Calculated properties

Crystal, System, Method, Remark, net spin moment at charge -4 [Bohr magnetons]
m-HfO2, Sn_Hf-Sn_Hf pair, HSE, some electrons of Sn_Hf–Sn_Hf(-4) may be the host's own; the host may rearrange around Sn_Hf–Sn_Hf(-4), 0